{"compound": "SbInS3", "space_group": "R3c", "method": "r2SCAN meta-GGA", "heat of formation [eV per atom]": -0.50}